PBEsol on rescaled r²SCAN geometries run on Al [Fm-3m], cleavage along a (111) plane doped with Mo at Al sites, 1 Mo per 4 primitive in-plane unit cells (planar density 3.63 × 10¹⁴ cm⁻²), electrically neutral cell, fracture plane between layers initially 2.30 Å apart (remark: not checked against measurements) finished: change in work of separation per Mo solute atom vs. the undoped crystal, without surface relaxation = 0.81 eV, maximum traction under rigid separation (estimated at the r2SCAN peak-traction opening) = 15.6 GPa, relative shift of the maximum traction from the pure-crystal value, estimated at the opening of maximum traction in r2SCAN = 28.3 %